Simulation summary

AlAsO4 (aluminum orthoarsenate) [I-4, tetragonal], +1% biaxial strain in the (001) plane
functional: HSE06+BSE
binding energy E_bind of the lowest momentum-direct exciton: 1.904 eV
E_opt (first bright exciton): 5.473 eV
n at 589 nm including e–h interaction: 1.586
experiment: unstrained AlAsO4 (trigonal, P3121): refractive index = 1.596 (at 589.6 nm)

ordered K0.5Rb0.5HI2 [I422, tetragonal]
functional: HSE06+BSE
binding energy E_bind of the lowest momentum-direct exciton: 0.656 eV
E_opt (first bright exciton): 4.157 eV
n at 589 nm including e–h interaction: 2.125

Ga2AlAsO7 [Cm, monoclinic], on the lattice of AlGa2PO7
functional: HSE06+BSE
binding energy E_bind of the lowest momentum-direct exciton: 0.660 eV
n at 589 nm including e–h interaction: 1.834

IrPbKH6 [P3m1, trigonal]
functional: HSE06+BSE
binding energy E_bind of the lowest momentum-direct exciton: 0.517 eV
E_opt (first bright exciton): 2.572 eV